{"compound": "Mo2S2SeTe", "space_group": "P3m1", "system": "neutral Se vacancy, 24-atom cell, from the pure elements", "method": "PBE+D3(BJ)", "formation energy [eV]": 3.12}
{"compound": "GaSc5N6", "space_group": "P-6m2, hexagonal", "system": "neutral Sc monovacancy (site 2 of 3), 36 atoms/cell", "method": "r²SCAN", "remark": "doubtful: the moment doesn't fit the electron count, so bands are partly filled on this k-mesh", "net spin moment of the cell [μB]": 2.559, "largest spin moment on one atom [μB]": 0.392}
{"compound": "GeBi2Te4", "space_group": "R-3m, rhombohedral", "experiment": "band gap = 0.18 eV", "method": "LAK", "calculated smallest direct gap [eV]": 0.780}
{"compound": "Ta4Mo2SiCN4", "space_group": "Imm2, orthorhombic", "method": "PET-OMat-S (machine-learned potential)", "volume [Å³ per atom]": 12.4}
{"compound": "Mg4ZnO5", "space_group": "C2/m, monoclinic", "system": "As substitutional on O (next to 5 Mg and 1 Zn), substitution level 1/15", "method": "PBEsol", "substitution energy [eV]": 9.52}
{"compound": "Mg2Zn4S3Te3", "space_group": "Cm, monoclinic", "method": "r²SCAN", "volume [Å³ per atom]": 25.2}
{"compound": "wurtzite SnC", "space_group": "P6_3mc, hexagonal", "system": "neutral Sn on the C site, 36-site supercell, μ_C at the C-rich limit", "method": "optB88-vdW", "remark": "doubtful: it includes the strain energy of another functional's geometry", "formation energy [eV]": 1.34}
{"compound": "CuAu-type NiPt", "system": "neutral Pt monovacancy, 32 atoms/cell", "method": "r²SCAN", "density of states within about 0.4 eV of the Fermi level [states/eV per atom]": 0.951, "spin polarisation near the Fermi level [%]": -58.12, "net spin moment of the cell [μB]": 20.4, "largest spin moment on one atom [μB]": 1.054}
{"compound": "FeNiB2", "space_group": "Pmn2_1, orthorhombic", "method": "LDA", "remark": "doubtful", "density of states within about 0.2 eV of the Fermi level [states/eV per atom]": 0.376}
{"compound": "Pt2Si3", "space_group": "P6_3/mmc, hexagonal", "system": "(0001) face, film 6.1 angstroms in thickness", "method": "rSCAN", "work function [eV]": 4.39}
{"compound": "GeSb2Se2Te2", "system": "neutral Ge vacancy in a sheet, 28-atom cell", "method": "optB88-vdW", "remark": "doubtful", "ionization energy [eV]": 6.00}
{"compound": "In3PAsSb", "space_group": "Imm2", "system": "(010) surface, 10.9 Å film", "method": "r²SCAN", "electron affinity [eV]": 4.04}
{"compound": "In2NP", "space_group": "Pmc2_1, orthorhombic", "method": "PBEsol", "lattice constant a [Å]": 3.829, "lattice constant b [Å]": 6.646, "lattice constant c [Å]": 6.265, "density [g/cm³]": 5.719, "mean distance to the nearest neighbour [Å]": 2.266, "shortest distance between two atoms [Å]": 2.173}
{"compound": "alpha-cristobalite SiO2", "space_group": "P4_12_12, tetragonal", "system": "(001) face, film 6.9 angstroms in thickness", "experiment": "SiO2 (amorphous): ionisation energy = 9.4 eV", "method": "PBE", "ionization energy [eV]": 7.88}
{"compound": "SbInSe2Te", "space_group": "Cm, monoclinic", "method": "PBE+D3(BJ)", "volume [Å³ per atom]": 27.2}
{"compound": "ScInGa2O6", "space_group": "P-3m1, trigonal", "method": "PBEsol", "lattice constant a [Å]": 3.308, "lattice constant c [Å]": 11.87}